{"formula": "InGaZnO4 (amorphous, low density, 5.53 g/cm³)", "case": "In atom (bonded to 5 O; 3.77 Å from the defect) at interstitial H (charge -1; as a hydroxyl; nearest metals Zn at 2.3 Å, In at 2.5 Å, In at 2.6 Å, In at 3.0 Å and Ga at 3.5 Å)", "xc": "r²SCAN", "remark": "such values missed their lab check, which had only other elements; a learned potential made the glass; metals trap two of the electrons, and in HSE06 such forms are almost never as stable as charge +1; includes a lasting rearrangement of the glass", "¹¹⁵In NQCC (C_Q) [MHz]": 321, "η_Q": 0.16}